Crystal, Case, Method, Remark, ¹⁷O NMR quadrupolar coupling parameter C_Q [MHz], EFG asymmetry parameter η
a-InGaZnO4 cooled at a rate of 3 × 10¹² K/s, "O atom (bonded to 2 In and 1 Zn at 1.89 to 2.14 Å), quenched structure 4, no defects", DFT-r2SCAN, such values missed their lab check; a learned potential made the glass, 5.44, 0.27